Calculated properties

compound, space group, case, method, remark, result
Ag at the Σ5 (001) twist grain boundary in fcc Ir, -, solute concentration at the boundary of 1 atom/0.74 nm², r²SCAN, only its sign was checked against measurements, "Rice-Wang strengthening energy per solute atom (positive = strengthening, negative = embrittling), solute in its most stable site on either fracture surface -1.08 eV; areal change in separation energy caused by the solute, for the most favorable site on either fracture surface -0.23 J m⁻²"
V_O–2H complex near the interface of m-HfO2(001) on a-SiO2, -, at a depth of 0.7 Å in monoclinic HfO2 from interface 1, HISS, one site in one model; the same calculation in HSE06 missed its lab check, thermodynamic transition level ε(+2/0) referenced to the valence band maximum of monoclinic HfO2 4.40 eV; thermodynamic transition level ε(0/-1) referenced to the valence band maximum of monoclinic HfO2 6.28 eV; thermodynamic transition level ε(-1/-2) referenced to the valence band maximum of monoclinic HfO2 6.31 eV
a-Al2O3 functionalized with OH at 7.2 groups/nm², -, "N atom (in C12H33N4Zr; bonded to H, 2 C and Zr; donating an H bond to O) of reacted Zr(NEtMe)4 (turned into C12H33N4Zr (with H from the slab, on O)), coverage 0.45 × 10¹⁴ cm⁻²", r2SCAN on r2SCAN+rVV10 geometries, "one small patch, and a learned potential made the glass; the surface is metastable, as it has a lower form; other products may be lower", "N Bader charge (ground state) -1.26 e; N Bader charge (core-hole state, incl. hole charge) -1.22 e; increase in the adsorbate's Bader electron population with the core hole (an overestimate of the charge transfer) 0.10"
C-type yttrium oxide, -, "Al incorporated on the Y sublattice, charge +1, spin 1/2, on the Y site with 6 O at a mean 2.28 Å, about C1 symmetry, nucleus: Y with 6 O at 2.23 to 2.39 Å, 2.23 Å from the atom with the most spin", HSE06, the isotropic part lacks core polarization, smallest-magnitude principal value of the ⁸⁹Y hyperfine tensor 8.75 MHz; intermediate-magnitude principal value of the ⁸⁹Y hyperfine tensor 9.00 MHz; largest-magnitude principal value of the ⁸⁹Y hyperfine tensor 9.51 MHz
the reaction CH3N(CH3)CH2CHN(CH3)CH3* → CH3N(CH3)CHCH2* + N(CH3)2* on Al-terminated NiAl(100), -, -, optB88-vdW//rev-vdW-DF2, the same calculation in rev-vdW-DF2 missed its lab check, transition-state energy relative to the adsorbed reactant 0.72 eV
zinc-blende indium phosphide, F-43m, "Ag incorporated on the In sublattice, μ_tot(q = -1) = 1 μB, μ_tot(q = -2) = 0 μB", HSE06, such values missed their lab check, "PL FWHM (0 K, electron capture, initial charge -1) 0.12 eV; emission linewidth at 0 K for hole capture by the -2 charge state 0.11 eV"
"α-In2Se3-structured Al2Te3 bilayer, face to face through the fourfold sides, AcBbA BcCaB → AcBbA CaAbC sliding", -, "registry given bottom first, anions in caps", rev-vdW-DF2, not checked against measurements; sensitive to the choice of valence shells; a change to the β form may be easier than sliding, activation energy for interlayer sliding 19.46 meV per unit cell; lateral sliding barrier divided by the in-plane cell area 1.340 meV Å⁻²
bcc tungsten, -, "Nb–vacancy pair, in the lowest-lying minimum on its diffusion path", r²SCAN, the same calculation in PBEsol missed its lab check, V_rel -3.7 Å3